According to r2SCAN+rVV10, ordered BaAgSb$_{0.5}$P$_{0.5}$ (P$\bar{6}$m2, #187) (300 K) (remark: These force constants put the top of the spectrum at 240 cm⁻¹, where frozen waves give 228, so the fit is doubtful) has a lattice thermal conductivity along the a axis within a single 100 nm grain of 1.6 W/m·K, a κ$_L$ ∥ b (within one 100 nm grain) of 1.6 W/m·K and a single-grain lattice thermal conductivity κ$_l$ (c axis, 100 nm grain) of 1.2 W/m·K.
According to r2SCAN+rVV10, Al$_2$GeBr$_8$ (C2/m, #12) has a specific heat at constant volume at 298 K of 0.336 kJ/(kg K).
According to HSE06+SOC, p-type carriers in Bi$_2$Sr$_2$O$_2$Te$_3$ (C2/m, #12) has a S at carrier concentration 1e+18 cm⁻³ and T = 600 K of 540 μV/K, a S at carrier concentration 1e+19 cm⁻³ and T = 600 K of 346 μV/K, a S at carrier concentration 1e+20 cm⁻³ and T = 600 K of 176 μV/K and a S at carrier concentration 1e+21 cm⁻³ and T = 600 K of 59 μV/K.
According to r2SCAN+rVV10 and r2SCAN, SrGeSe$_2$ (Pmc2$_1$, #26) (remark: signs depend on the cell's orientation) has a piezoelectric constant d15 of -13.8 pC/N, a piezoelectric constant d24 of -7.5 pC/N, a piezoelectric constant d31 of -1.5 pC/N, a piezoelectric constant d32 of -1.6 pC/N and a piezoelectric constant d33 of -1.6 pC/N.